First-principles data

the gas-phase abstraction reaction of MoCl4 with SiCl3 to give MoCl3 and SiCl4 was studied in PBE0-D3(BJ)//ωB97X-D3(BJ) (remark: the same calculation in ωB97M-V missed its lab check on activation energies), where its activation enthalpy ΔH‡ at 298 K (quartet pathway, relative to isolated reactants) equals -18.0 kJ/mol.

Within ωB97M-V//ωB97X-D3(BJ), the gas-phase silylation CoCl2 + SiH2Cl2 → Co(SiHCl2)Cl + HCl (remark: not checked against measurements; the saddle lies below the separated products) is found to have an activation enthalpy ΔH‡ at 298 K (quartet pathway, relative to isolated reactants) of 125.0 kJ/mol.

Within PBE0-D3(BJ)//ωB97X-D3(BJ), the gas-phase reaction NbCl4F + HF → NbCl3F2 + HCl (remark: the same calculation in ωB97M-V missed its lab check on activation energies) is found to have an enthalpy of the singlet transition state relative to the separated reactants at 298 K of -0.2 kJ/mol.

Within r2SCAN-D4//ωB97X-D3(BJ), the gas-phase protolysis SiH(N(CH3)2)3 + HCl → SiCl(N(CH3)2)3 + H2 (remark: the same calculation in ωB97M-V missed its lab check on activation energies) is found to have an enthalpy of the singlet transition state relative to the separated reactants at 298 K of 92.9 kJ/mol.

the gas-phase reaction SiH2IN(CH3)2 + HI → SiHI2N(CH3)2 + H2 was studied in ωB97M-V//ωB97X-D3(BJ) (remark: this method missed its lab check on activation energies), where its enthalpy of the singlet transition state relative to the separated reactants at 298 K equals 132.6 kJ/mol.

Within r2SCAN-D4//ωB97X-D3(BJ), the gas-phase reaction Sn(CH3)4 + HCOOH → Sn(HCOO)(CH3)3 + CH4 (remark: the same calculation in ωB97M-V missed its lab check on activation energies) is found to have an enthalpy of the singlet transition state relative to the separated reactants at 298 K of 76.3 kJ/mol.

Within PW6B95-D3(BJ)//ωB97X-D3(BJ), the gas-phase silylation Hf(N(CH3)2)4 + Si2H6 → Hf(N(CH3)2)3(SiH3) + SiH3N(CH3)2 (remark: not checked against measurements; the saddle lies below the separated products) is found to have an enthalpy of the singlet transition state relative to the separated reactants at 298 K of 27.6 kJ/mol.

Within PBE0-D3(BJ)//ωB97X-D3(BJ), the gas-phase protolysis Rh(hfac)(CO)2 + CH3CH(CH3)OH → Rh(CH3CH(CH3)O)(CO)2 + Hhfac (Hhfac: hexafluoroacetylacetone (enol), hfac: hexafluoroacetylacetonate) (remark: the same calculation in ωB97M-V missed its lab check on activation energies; a lower saddle may exist) is found to have an enthalpy of the singlet transition state relative to the separated reactants at 298 K of 133.3 kJ/mol.